Calculations on a Zn atom (bonded to 3 O and 1 H; to 4 O without the defect; 1.66 Å from the defect) at an O vacancy holding one H (charge +1; as H on metal; the missing O was bonded to 1 Ga and 3 Zn; nearest metals Zn at 1.8 Å, Zn at 1.9 Å, Zn at 2.8 Å, Ga at 3.0 Å and Zn at 3.2 Å) in non-crystalline Ga-Zn oxide of metal composition Ga:Zn = 1:2 with LAK on r2SCAN geometries (remark: such values missed their lab check; a learned potential made the glass; includes a lasting rearrangement of the glass) yield a C_Q(⁶⁷Zn) of 25.8 MHz.